Relaxed structures from a DFT study of these cases:
- solid Fe(C10H16N)2 (C10H16N has SMILES CC(C)(C)NCc1ccc[cH-]1); molecular crystal
- gaseous Fe(C10H16N)2 (C10H16N has SMILES CC(C)(C)NCc1ccc[cH-]1)

They can include metastable forms, forms that only their symmetry keeps from distorting, and reference structures, such as a clean host or a free molecule. Many lattices were held, and may come from another functional.

The crystal (Fe(C10H16N)2), relaxed in rev-vdW-DF2 with the lattice free:
{"group": "P2_1", "cell": {"a": 6.036, "b": 7.421, "c": 20.6, "beta": 96.21}, "sites": [["C", "2a", 0.0592, 0.8157, 0.2433], ["C", "2a", 0.0632, 0.6324, 0.6549], ["C", "2a", 0.0663, 0.5017, 0.8434], ["C", "2a", 0.0913, 0.5879, 0.0519], ["C", "2a", 0.1043, 0.4973, 0.6036], ["C", "2a", 0.1156, 0.8396, 0.7398], ["C", "2a", 0.1184, 0.3328, 0.282], ["C", "2a", 0.1194, 0.0941, 0.5725], ["C", "2a", 0.1339, 0.369, 0.7991], ["C", "2a", 0.1504, 0.2048, 0.3343], ["C", "2a", 0.1688, 0.0317, 0.1713], ["C", "2a", 0.2274, 0.7157, 0.701], ["C", "2a", 0.2458, 0.9169, 0.2253], ["C", "2a", 0.2776, 0.4561, 0.076], ["C", "2a", 0.3067, 0.1594, 0.136], ["C", "2a", 0.3247, 0.2174, 0.5859], ["C", "2a", 0.3875, 0.382, 0.0178], ["C", "2a", 0.3999, 0.2841, 0.5214], ["C", "2a", 0.4543, 0.5548, 0.1225], ["C", "2a", 0.4864, 0.6115, 0.3759], ["Fe", "2a", 0.0074, 0.0856, 0.2514], ["H", "2a", 0.0092, 0.6406, 0.0934], ["H", "2a", 0.0216, 0.665, 0.4549], ["H", "2a", 0.0351, 0.02, 0.9823], ["H", "2a", 0.0566, 0.929, 0.4126], ["H", "2a", 0.0636, 0.7176, 0.2828], ["H", "2a", 0.0648, 0.0435, 0.6185], ["H", "2a", 0.0826, 0.3605, 0.1442], ["H", "2a", 0.1536, 0.5695, 0.5604], ["H", "2a", 0.1567, 0.7038, 0.0265], ["H", "2a", 0.1592, 0.976, 0.5433], ["H", "2a", 0.1728, 0.5714, 0.8814], ["H", "2a", 0.194, 0.9237, 0.7791], ["H", "2a", 0.2488, 0.4088, 0.2615], ["H", "2a", 0.2516, 0.3287, 0.6724], ["H", "2a", 0.2659, 0.3569, 0.4916], ["H", "2a", 0.2667, 0.305, 0.9849], ["H", "2a", 0.3025, 0.3181, 0.798], ["H", "2a", 0.3094, 0.163, 0.3602], ["H", "2a", 0.336, 0.696, 0.3674], ["H", "2a", 0.373, 0.0854, 0.0955], ["H", "2a", 0.3818, 0.6024, 0.1663], ["H", "2a", 0.4032, 0.9657, 0.8625], ["H", "2a", 0.4052, 0.6866, 0.706], ["H", "2a", 0.414, 0.9132, 0.2505], ["H", "2a", 0.4455, 0.4891, 0.4024], ["H", "2a", 0.4496, 0.1696, 0.4921], ["H", "2a", 0.4518, 0.494, 0.9902], ["H", "2a", 0.4544, 0.2015, 0.1698], ["H", "2a", 0.4558, 0.875, 0.4688], ["H", "2a", 0.4642, 0.0692, 0.6719], ["H", "2a", 0.4695, 0.7944, 0.966], ["H", "2a", 0.4801, 0.173, 0.9017], ["N", "2a", 0.1681, 0.3076, 0.1082], ["N", "2a", 0.2842, 0.3745, 0.6274]]}

A free molecule (20 C, 1 Fe, 32 H and 2 N atoms), relaxed in rev-vdW-DF2:
55
pbc="F F F"
H 2.22 -1.859 1.009
H -1.935 1.324 -1.976
H 4.977 -3.88 2.043
H 4.458 -2.55 0.978
H 3.83 -4.198 0.705
H 1.663 -4.32 3.788
H 3.304 -4.968 3.599
H 2.104 -5.188 2.291
H 3.737 -1.247 3.045
H 4.209 -2.603 4.1
H 2.561 -1.948 4.191
H -2.666 2.019 -4.648
H -4.311 2.634 -4.298
H -3.718 1.163 -3.487
H -4.268 2.242 -1.246
H -4.811 3.729 -2.062
H -3.561 3.821 -0.804
H -2.048 5.042 -2.482
H -3.252 4.871 -3.774
H -1.597 4.238 -4.011
H 0.733 -1.535 3.022
H 0.134 -3.157 2.609
H -0.483 3.811 -1.425
H -1.563 3.089 -0.211
H -1.717 -1.191 -1.863
H -2.8 0.371 0.093
H 2.324 0.521 1.522
H 2.571 -0.408 -1.03
H 0.246 -2.689 -0.731
H -1.486 -0.166 2.401
H 0.322 2.347 1.546
H 0.725 0.871 -2.558
N 1.864 -2.655 1.547
N -1.665 2.281 -2.223
C 4.123 -3.474 1.48
C 2.471 -4.492 3.06
C 3.384 -2.188 3.5
C -3.42 2.159 -3.859
C -3.931 3.214 -1.644
C -2.407 4.372 -3.278
C 0.612 -2.255 2.181
C -0.931 2.854 -1.098
C 2.94 -3.184 2.41
C -2.848 3.012 -2.722
C -1.431 -1.181 -0.812
C -1.999 -0.357 0.215
C 1.742 0.84 0.658
C 1.873 0.353 -0.685
C -0.398 -1.977 -0.22
C -1.309 -0.643 1.439
C 0.686 1.81 0.672
C 0.905 1.028 -1.497
C -0.317 -1.647 1.174
C 0.166 1.931 -0.661
Fe -0.008 0.014 0.026

A free molecule (20 C, 1 Fe, 32 H and 2 N atoms), relaxed in rev-vdW-DF2:
55
pbc="F F F"
H -0.347 -0.156 -1.162
H 0.749 0.645 0.72
H -0.577 -0.668 -4.836
H -1.811 -1.284 -3.719
H -0.08 -1.486 -3.333
H 0.609 2.165 -2.681
H 0.883 1.27 -4.207
H 1.336 0.539 -2.643
H -2.846 1.065 -3.678
H -1.557 1.728 -4.702
H -1.877 2.448 -3.098
H 4.2 0.582 2.188
H 4.656 2.043 1.29
H 4.321 0.526 0.407
H 2.746 1.918 -1.013
H 2.94 3.383 -0.003
H 1.319 2.692 -0.279
H 1.045 2.66 2.271
H 2.708 3.261 2.49
H 2.202 1.759 3.289
H -2.618 -1.103 -1.737
H -3.168 0.569 -1.498
H 2.721 -1.114 1.991
H 1.509 -0.247 2.958
H -1.989 0.132 3.559
H -3.606 -1.981 3.024
H -1.455 -4.178 2.548
H -1.123 -3.92 -0.132
H -1.249 1.237 1.19
H -3.815 -2.206 0.327
H 0.1 -2.314 3.763
H 0.678 -1.931 -0.562
N -1.084 0.419 -1.584
N 1.718 0.351 0.886
C -0.824 -0.8 -3.77
C 0.588 1.171 -3.151
C -1.837 1.504 -3.662
C 4.016 1.148 1.262
C 2.381 2.442 -0.118
C 2.099 2.351 2.367
C -2.378 -0.15 -1.213
C 1.714 -0.657 1.944
C -0.809 0.555 -3.033
C 2.545 1.558 1.122
C -2.292 -0.208 2.571
C -3.149 -1.321 2.289
C -0.792 -3.474 2.05
C -0.619 -3.335 0.635
C -1.883 0.363 1.322
C -3.258 -1.441 0.866
C 0.028 -2.49 2.691
C 0.314 -2.272 0.406
C -2.475 -0.402 0.26
C 0.714 -1.74 1.678
Fe -1.319 -1.605 1.453

A free molecule (20 C, 1 Fe, 32 H and 2 N atoms), relaxed in rev-vdW-DF2:
55
pbc="F F F"
H -1.046 0.455 -1.714
H 1.695 -0.371 1.108
H -3.183 0.857 -4.764
H -3.79 1.228 -3.137
H -2.868 -0.274 -3.424
H 0.466 1.389 -3.969
H -0.687 0.889 -5.245
H -0.362 -0.188 -3.864
H -2.586 3.494 -3.285
H -1.886 3.087 -4.865
H -0.815 3.539 -3.507
H 3.576 -3.365 2.361
H 5.124 -2.666 1.844
H 3.907 -3.137 0.621
H 4.143 -0.79 -0.333
H 5.267 -0.293 0.97
H 3.773 0.632 0.68
H 3.178 0.314 3.135
H 4.64 -0.668 3.404
H 3.046 -1.325 3.831
H -3.203 1.603 -1.049
H -2.205 3.074 -1.088
H 1.368 -3.183 1.868
H 1.068 -1.881 3.041
H 0.619 1.084 2.842
H -1.941 0.991 3.722
H -3.658 -1.719 1.505
H -2.624 -1.345 -0.971
H 0.558 1.633 0.163
H -3.573 1.473 1.607
H -1.597 -2.145 3.219
H 0.096 -1.548 -0.774
N -1.238 1.433 -1.954
N 2.056 -1.327 1.19
C -2.943 0.793 -3.691
C -0.483 0.867 -4.164
C -1.735 3 -3.779
C 4.046 -2.699 1.621
C 4.207 -0.383 0.687
C 3.584 -0.71 3.093
C -2.158 1.976 -0.958
C 1.092 -2.115 1.953
C -1.622 1.524 -3.377
C 3.453 -1.286 1.668
C -0.269 1.255 2.236
C -1.623 1.209 2.704
C -2.603 -1.759 1.24
C -2.053 -1.557 -0.068
C -0.297 1.542 0.832
C -2.484 1.465 1.588
C -1.515 -1.985 2.145
C -0.627 -1.663 0.031
C -1.668 1.669 0.425
C -0.289 -1.923 1.402
Fe -1.331 -0.173 1.243
